crystal & system & method & remark & result \\
\hline
Nd-substituted wurtzite AlN (4.17% cation-site substitution) & zero stress, single Al$_{46}$Nd$_{2}$N$_{48}$ SQS, monodomain state & r2SCAN & not checked against measurements & piezoelectric modulus e$_{33}$ 1.47 C m⁻²; piezoelectric modulus e$_{31}$ -0.56 C m⁻²; piezoelectric modulus e$_{15}$ -0.36 C m⁻²; effective e$_{31}$ of a clamped film -1.00 C m⁻² \\
wurtzite AlN alloyed with Zn and Hf at 8.33% and 8.33% of the cation sites, respectively & single-domain (0001) epitaxial film, -1% biaxial strain, alloy modeled by one Al$_{40}$Zn$_{4}$Hf$_{4}$N$_{48}$ SQS & LDA & not checked against measurements & piezoelectric modulus e$_{33}$ 1.73 C m⁻²; piezoelectric modulus e$_{31}$ -0.78 C m⁻²; piezoelectric modulus e$_{15}$ -0.42 C m⁻²; effective e$_{31}$ of a clamped film -1.42 C m⁻² \\
wurtzite AlN with Zn on 8.33% of the cation sites and Zr on 8.33% of the cation sites & (0001) film at -1% biaxial strain, one quasi-random Al40Zn4Zr4N48 cell, single domain & LDA & not checked against measurements & piezoelectric modulus e$_{33}$ 1.73 C m⁻²; piezoelectric modulus e$_{31}$ -0.79 C m⁻²; piezoelectric modulus e$_{15}$ -0.45 C m⁻²; effective e$_{31}$ of a clamped film -1.43 C m⁻² \\
wurtzite AlN alloyed with Mg and Zr at 16.7% and 16.7% of the cation sites, respectively & zero stress, single Al$_{32}$Mg$_{8}$Zr$_{8}$N$_{48}$ SQS, monodomain state & HSE06 & not checked against measurements & piezoelectric modulus e$_{33}$ 2.41 C m⁻²; piezoelectric modulus e$_{31}$ -0.68 C m⁻²; piezoelectric modulus e$_{15}$ -0.29 C m⁻²; effective e$_{31}$ of a clamped film -1.96 C m⁻² \\
Hf$_{0.75}$Zr$_{0.25}$O$_{2}$:Sr (Pca2₁, 6.25% cation-site substitution, 3.12% of O sites vacant for charge balance) & no applied stress, random alloy modelled by one Hf$_{23}$Zr$_{7}$Sr$_{2}$O$_{62}$ SQS, single-domain, axis convention: 1 the longest axis, 3 parallel to P on the fluorite-referenced branch & HSE06 & not checked against measurements & piezoelectric modulus e$_{33}$ -1.22 C m⁻²; piezoelectric modulus e$_{31}$ -1.51 C m⁻²; piezoelectric modulus e$_{32}$ -1.65 C m⁻²; piezoelectric modulus e$_{15}$ -0.41 C m⁻²; piezoelectric modulus e$_{24}$ 0.42 C m⁻² \\
polar orthorhombic (Pca21) Hf0.5Zr0.5O2 with La on 6.25% of the cation sites and compensating vacancies on 1.56% of the O sites & (001) film at -2% biaxial strain, one quasi-random Hf15Zr15La2O63 cell, single domain, axis 1 the long one and 3 along the polarization as counted from fluorite & r2SCAN+rVV10 & not checked against measurements; functionals disagree widely & piezoelectric modulus e$_{33}$ 0.00 C m⁻² \\
wurtzite AlN with Zn on 12.5% of the cation sites and Zr on 12.5% of the cation sites & stress-free, one quasi-random Al36Zn6Zr6N48 cell, single domain & HSE06 & not checked against measurements & piezoelectric modulus e$_{33}$ 2.16 C m⁻²; piezoelectric modulus e$_{31}$ -0.74 C m⁻²; piezoelectric modulus e$_{15}$ -0.29 C m⁻²; effective e$_{31}$ of a clamped film -1.70 C m⁻² \\
wurtzite Al0.75Sc0.25N with Zr on 6.25% of the cation sites and compensating vacancies on 2.08% of the cation sites & stress-free, one quasi-random Al32Sc12Zr3N48 cell, single domain & HSE06 & not checked against measurements & piezoelectric modulus e$_{33}$ 2.75 C m⁻²; piezoelectric modulus e$_{31}$ -0.65 C m⁻²; piezoelectric modulus e$_{15}$ -0.21 C m⁻²; effective e$_{31}$ of a clamped film -2.28 C m⁻² \\
wurtzite AlN alloyed with Mg and Ta at 25% and 12.5% of the cation sites, respectively & single-domain (0001) epitaxial film, 0% biaxial strain, alloy modeled by one Al$_{30}$Mg$_{12}$Ta$_{6}$N$_{48}$ SQS & LDA & not checked against measurements & piezoelectric modulus e$_{33}$ 2.31 C m⁻²; piezoelectric modulus e$_{31}$ -0.62 C m⁻²; piezoelectric modulus e$_{15}$ -0.31 C m⁻²; effective e$_{31}$ of a clamped film -1.89 C m⁻² \\
wurtzite AlN alloyed with Zn and Sn at 12.5% and 12.5% of the cation sites, respectively & zero stress, single Al$_{36}$Zn$_{6}$Sn$_{6}$N$_{48}$ SQS, monodomain state & HSE06 & not checked against measurements & piezoelectric modulus e$_{33}$ 1.44 C m⁻²; piezoelectric modulus e$_{31}$ -0.61 C m⁻²; piezoelectric modulus e$_{15}$ -0.36 C m⁻²; effective e$_{31}$ of a clamped film -1.05 C m⁻² \\
wurtzite AlN with Nd on 25% of the cation sites & stress-free, one quasi-random Al36Nd12N48 cell, single domain & LDA & not checked against measurements & piezoelectric modulus e$_{33}$ 1.59 C m⁻²; piezoelectric modulus e$_{31}$ -0.77 C m⁻²; piezoelectric modulus e$_{15}$ -0.59 C m⁻²; effective e$_{31}$ of a clamped film -1.43 C m⁻² \\
Ge-substituted Pca2₁ Hf$_{0.5}$Zr$_{0.5}$O$_{2}$, 6.25% of cation sites & (001)-oriented film, ε = -2% (biaxial), one Hf$_{15}$Zr$_{15}$Ge$_{2}$O$_{64}$ special quasirandom structure, monodomain, x1 along the long cell axis, x3 along P referenced to fluorite & LDA & not checked against measurements & piezoelectric modulus e$_{33}$ -1.26 C m⁻²; piezoelectric modulus e$_{31}$ -1.15 C m⁻²; piezoelectric modulus e$_{32}$ -1.85 C m⁻²; piezoelectric modulus e$_{15}$ -0.09 C m⁻²; piezoelectric modulus e$_{24}$ 0.91 C m⁻² \\
HfO$_{2}$:La (Pca2₁, 6.25% cation-site substitution, 1.56% of O sites vacant for charge balance) & (001)-oriented film, ε = -1% (biaxial), one Hf$_{30}$La$_{2}$O$_{63}$ special quasirandom structure, monodomain, x1 along the long cell axis, x3 along P referenced to fluorite & PBEsol & not checked against measurements & piezoelectric modulus e$_{33}$ -1.14 C m⁻²; piezoelectric modulus e$_{31}$ -1.18 C m⁻²; piezoelectric modulus e$_{32}$ -1.42 C m⁻²; piezoelectric modulus e$_{15}$ -0.15 C m⁻²; piezoelectric modulus e$_{24}$ 0.69 C m⁻² \\
Ti-substituted Pca2₁ Hf$_{0.5}$Zr$_{0.5}$O$_{2}$, 6.25% of cation sites & (001)-oriented film, ε = -1% (biaxial), one Hf$_{15}$Zr$_{15}$Ti$_{2}$O$_{64}$ special quasirandom structure, monodomain, x1 along the long cell axis, x3 along P referenced to fluorite & LDA & not checked against measurements & piezoelectric modulus e$_{33}$ -1.34 C m⁻²; piezoelectric modulus e$_{31}$ -1.14 C m⁻²; piezoelectric modulus e$_{32}$ -1.65 C m⁻²; piezoelectric modulus e$_{15}$ -0.15 C m⁻²; piezoelectric modulus e$_{24}$ 0.88 C m⁻² \\
wurtzite Al$_{0.67}$Sc$_{0.33}$N alloyed with Mg and Hf at 2.08% and 2.08% of the cation sites, respectively & zero stress, single Al$_{30}$Sc$_{16}$HfMgN$_{48}$ SQS, monodomain state & r2SCAN & not checked against measurements & piezoelectric modulus e$_{33}$ 2.50 C m⁻²; piezoelectric modulus e$_{31}$ -0.70 C m⁻²; piezoelectric modulus e$_{15}$ -0.22 C m⁻²; effective e$_{31}$ of a clamped film -2.31 C m⁻² \\
orthorhombic Pca2_1 Hf$_{0.5}$Zr$_{0.5}$O$_{2}$ with Al and Sc on 3.12% and 3.12% of the cation sites and compensating V_O on 1.56% of the O sites & no applied stress, random alloy modelled by one Hf$_{15}$Zr$_{15}$AlScO$_{63}$ SQS, single-domain, axis convention: 1 the longest axis, 3 parallel to P on the fluorite-referenced branch & LDA & not checked against measurements & piezoelectric modulus e$_{33}$ -1.56 C m⁻²; piezoelectric modulus e$_{31}$ -1.25 C m⁻²; piezoelectric modulus e$_{32}$ -1.52 C m⁻²; piezoelectric modulus e$_{15}$ -0.13 C m⁻²; piezoelectric modulus e$_{24}$ 0.79 C m⁻² \\